{"formula": "m-HfO2", "case": "Sr–H defect pair (Sr_Hf–H_i), total spin moment of 1 μB in the 0 charge state and 0 μB in the -1 charge state", "xc": "HISS", "remark": "one charge is never the lowest (negative U); such values missed their lab check", "energy released on relaxing charge state 0 from the equilibrium geometry of charge state -1 to its own [eV]": 1.43, "SHR in charge state 0, from the geometry of charge state -1": 42, "effective harmonic phonon energy of the q = 0 potential energy curve in the 0/-1 configuration coordinate diagram [meV]": 30, "energy released on relaxing charge state -1 from the equilibrium geometry of charge state 0 to its own [eV]": 1.75, "SHR in charge state -1, from the geometry of charge state 0": 52, "effective harmonic phonon energy of the q = -1 potential energy curve in the 0/-1 configuration coordinate diagram [meV]": 30}
{"formula": "diamond cubic Si", "sg": "Fd-3m", "case": "interstitial Ge, net spin 0 μB at charge +2 and 1 μB at charge +1", "xc": "HISS", "remark": "one charge is never the lowest (negative U); from an extrapolated curve; such values missed their lab check", "energy released on relaxing charge state +1 from the equilibrium geometry of charge state +2 to its own [eV]": 0.18, "SHR in charge state +1, from the geometry of charge state +2": 15}
{"formula": "β-Si3N4", "sg": "P63/m", "case": "interstitial Si, net spin 0 μB at charge -2 and 1 μB at charge -3", "xc": "r2SCAN", "remark": "a lower electronic state was found; such values missed their lab check", "energy released on relaxing charge state -2 from the equilibrium geometry of charge state -3 to its own [eV]": 1.38}
{"formula": "4H-SiC", "case": "S dopant on a C site (S_C), C(h) site, total magnetization 0 μ_B (q = +2) and 1 μ_B (q = +1)", "xc": "r2SCAN", "remark": "such values missed their lab check", "energy released on relaxing charge state +2 from the equilibrium geometry of charge state +1 to its own [eV]": 0.62, "SHR in charge state +2, from the geometry of charge state +1": 10, "effective harmonic phonon energy of the q = +2 potential energy curve in the +2/+1 configuration coordinate diagram [meV]": 54, "effective harmonic phonon energy of the q = +1 potential energy curve in the +2/+1 configuration coordinate diagram [meV]": 41, "photoluminescence linewidth at 0 K for recombination of a valence-band hole with the defect in charge state +1 [eV]": 0.50}
{"formula": "low quartz (SiO2)", "case": "Se dopant on an O site (Se_O), spin magnetic moments of 2 and 1 μB in charge states +2 and +1, respectively, metastable in charge state +1", "xc": "r2SCAN", "remark": "the spin is unsure; such values missed their lab check", "energy released on relaxing charge state +2 from the equilibrium geometry of charge state +1 to its own [eV]": 0.97, "SHR in charge state +2, from the geometry of charge state +1": 28, "effective harmonic phonon energy of the q = +2 potential energy curve in the +2/+1 configuration coordinate diagram [meV]": 25, "energy released on relaxing charge state +1 from the equilibrium geometry of charge state +2 to its own [eV]": 1.03, "SHR in charge state +1, from the geometry of charge state +2": 31, "effective harmonic phonon energy of the q = +1 potential energy curve in the +2/+1 configuration coordinate diagram [meV]": 25}